Calculated properties

When tetragonal YNaSi2N4 (I-4, tetragonal) is calculated with DFT-r2SCAN, the formation energy from the elements is -1.34 eV atom⁻¹.
We ran DFT-r2SCAN on xenotime-type dysprosium orthoarsenate and found that its formation energy from the elements is -2.65 eV atom⁻¹.
We ran DFT-r2SCAN on trigonal GaAcGe (P-3m1, trigonal) and found that its formation energy from the elements is -0.79 eV atom⁻¹.
When tetragonal gallium(III) arsenate (GaAsO4) (P-421m, tetragonal) is calculated with DFT-r2SCAN, the formation energy from the elements is -1.61 eV atom⁻¹. Experiment gives GaAsO4 (P3121) a formation enthalpy of -240.6 kcal/mol (298 K).
We ran DFT-r2SCAN on ScIrGa3 (Pm-3m) and found that its formation energy from the elements is -0.70 eV atom⁻¹.
When La2O2Se (P-3m1) is calculated with DFT-r2SCAN, the formation energy from the elements is -3.41 eV atom⁻¹.
We ran DFT-PBE on AcPdPbBi (P4/nmm) and found that its formation energy from the elements is -0.60 eV atom⁻¹.
When pyrite-type nickel diarsenide is calculated with DFT-r2SCAN, the formation energy from the elements is -0.26 eV atom⁻¹.
We ran DFT-r2SCAN on plattnerite (plumbic oxide) and found that its formation energy from the elements is -0.96 eV atom⁻¹. Measurements on it find a formation enthalpy of -277.4 kJ/mol (plattnerite, 298.15 K).
We ran r²SCAN+rVV10 on cubic Pt4H (Pm-3m, cubic) and found that its formation energy from the elements is 0.14 eV atom⁻¹.
When rhombohedral IrMg2H7 (R-3m, rhombohedral) is calculated with DFT-r2SCAN, the formation energy from the elements is -0.38 eV atom⁻¹.
When hexagonal dimagnesium stannide (Mg2Sn) (P-62m, hexagonal) is calculated with DFT-r2SCAN, the formation energy from the elements is -0.18 eV atom⁻¹. When Mg2Sn (Fm-3m) is measured, the formation enthalpy is -19.25 kcal/mol (298 K).
When CaSbO2I (P21/m) is calculated with DFT-r2SCAN, the formation energy from the elements is -1.98 eV atom⁻¹.
When triclinic ReTeSe (P-1, triclinic) is calculated with r²SCAN+rVV10, the formation energy from the elements is -0.29 eV atom⁻¹.
We ran r²SCAN+rVV10 on HgHf3Te2 (P4/mmm) and found that its formation energy from the elements is -0.56 eV atom⁻¹.
We ran DFT-PBE on cubic IrSrBa (F-43m, cubic) and found that its formation energy from the elements is -0.09 eV atom⁻¹.
When Ba3LaRhO6 (R-3c) is calculated with DFT-r2SCAN, the formation energy from the elements is -2.69 eV atom⁻¹.
When monoclinic LiVO3 (C2/c) is calculated with DFT-r2SCAN, the formation energy from the elements is -2.53 eV atom⁻¹.
When orthorhombic Pd2Ta (Immm, orthorhombic) is calculated with DFT-r2SCAN, the formation energy from the elements is -0.46 eV atom⁻¹.
When trigonal NaGeSiH (P3m1, trigonal) is calculated with DFT-r2SCAN, the formation energy from the elements is -0.14 eV atom⁻¹.
When hexagonal Sn3Pt2IrDy3 (P-62m, hexagonal) is calculated with DFT-r2SCAN, the formation energy from the elements is -1.14 eV atom⁻¹.
When CuTaTe2 (P21/m) is calculated with r²SCAN+rVV10, the formation energy from the elements is -0.29 eV atom⁻¹.
When orthorhombic NiBaO2 (Cmcm, orthorhombic) is calculated with r²SCAN+U, the formation energy from the elements is -2.01 eV atom⁻¹.
When rhombohedral Bi8AuPt3 (R-3, rhombohedral) is calculated with r²SCAN+rVV10, the formation energy from the elements is -0.20 eV atom⁻¹.
When monoclinic ordered BSe0.5S0.5 (P2/m, monoclinic) is calculated with r²SCAN+rVV10, the formation energy from the elements is -0.34 eV atom⁻¹.
We ran DFT-r2SCAN on cubic Cu4MgLu (F-43m, cubic) and found that its formation energy from the elements is -0.24 eV atom⁻¹.
We ran DFT-r2SCAN on monoclinic Rh2Ge3O10 (C2/m, monoclinic) and found that its formation energy from the elements is -1.39 eV atom⁻¹.
We ran DFT-PBE on Heusler SnCuRh2 (Fm-3m, cubic) and found that its formation energy from the elements is -0.33 eV atom⁻¹.
We ran vdW-DF3-opt2 on rhombohedral SnTb2I2 (R-3m, rhombohedral) and found that its formation energy from the elements is -1.14 eV atom⁻¹.
When BaTa2O3(AsO4)2 (R32) is calculated with DFT-r2SCAN, the formation energy from the elements is -2.43 eV atom⁻¹.
We ran DFT-r2SCAN on Ga4Zr3Sn4O20 (C2/m) and found that its formation energy from the elements is -2.44 eV atom⁻¹.
When rhombohedral rhodium(III) oxide hydroxide (RhO2H) (R-3m, rhombohedral) is calculated with r²SCAN+rVV10, the formation energy from the elements is -1.00 eV atom⁻¹.